Q: What does PBEsol give for LuScTi₂O₇ (C2, no. 5)?
A: The mean high-frequency relative permittivity is 4.513 and the direction-averaged n(0) is 2.124.